{"formula": "low-density a-InGaZnO4 model with ρ = 4.75 g·cm⁻³", "case": "O atom (bonded to 1 In, 1 Ga and 1 Zn at 1.86 to 2.08 Å), sample 8, generated by quenching, no defect introduced", "xc": "r2SCAN", "remark": "such values missed their lab check; a learned potential made the glass", "¹⁷O quadrupole coupling C_Q (eQV_zz/h) [MHz]": 6.10, "EFG asymmetry parameter η": 0.24}